DFT results

According to DFT-r2SCAN, CoIrSi (P4/nmm) has a reflectance at 450 nm of 50 %, a reflectance at 550 nm of 53 %, a reflectance at 633 nm of 56 % and a reflectance at 650 nm of 56 %.
At the DFT-r2SCAN level, MgCuGa5 (P4/mmm) shows a reflectance at 450 nm of 84 %, a reflectance at 550 nm of 78 %, a reflectance at 633 nm of 79 % and a reflectance at 650 nm of 80 %.
According to r2SCAN+U, FeO6SnSr2 (P4/mmm) has a reflectance at 450 nm of 21 %, a reflectance at 550 nm of 15 %, a reflectance at 633 nm of 18 % and a reflectance at 650 nm of 17 %.
At the DFT-r2SCAN level, Ag2Al9Ca3 (Immm) shows a reflectance at 450 nm of 63 %, a reflectance at 550 nm of 61 %, a reflectance at 633 nm of 63 % and a reflectance at 650 nm of 64 %.
At the DFT-r2SCAN level, Nb2TaZr (P4/mmm) shows a reflectance at 450 nm of 49 %, a reflectance at 550 nm of 49 %, a reflectance at 633 nm of 63 % and a reflectance at 650 nm of 66 %.
According to DFT-r2SCAN, GeSiY2 (Pmc21) has a reflectance at 450 nm of 44 %, a reflectance at 550 nm of 43 %, a reflectance at 633 nm of 41 % and a reflectance at 650 nm of 41 %.
At the DFT-r2SCAN level, Ba2Ni5Si4 (C2/m) shows a reflectance at 450 nm of 37 %, a reflectance at 550 nm of 44 %, a reflectance at 633 nm of 51 % and a reflectance at 650 nm of 52 %.
According to DFT-r2SCAN, In6LaSr5 (Cmmm) has a reflectance at 450 nm of 61 %, a reflectance at 550 nm of 63 %, a reflectance at 633 nm of 62 % and a reflectance at 650 nm of 61 %.
According to DFT-r2SCAN, Cu2GeHf (Cmcm) has a reflectance at 450 nm of 50 %, a reflectance at 550 nm of 52 %, a reflectance at 633 nm of 54 % and a reflectance at 650 nm of 54 %.
At the DFT-r2SCAN level, CaCu5Ga2 (Immm) shows a reflectance at 450 nm of 57 %, a reflectance at 550 nm of 76 %, a reflectance at 633 nm of 84 % and a reflectance at 650 nm of 84 %.
At the r2SCAN+rVV10 level, LaTe2Y (R3m) shows a reflectance at 450 nm of 20 %, a reflectance at 550 nm of 15 %, a reflectance at 633 nm of 34 % and a reflectance at 650 nm of 39 %.
According to DFT-r2SCAN, AgAu3 (P63/mmc) has a reflectance at 450 nm of 49 %, a reflectance at 550 nm of 64 %, a reflectance at 633 nm of 87 % and a reflectance at 650 nm of 89 %.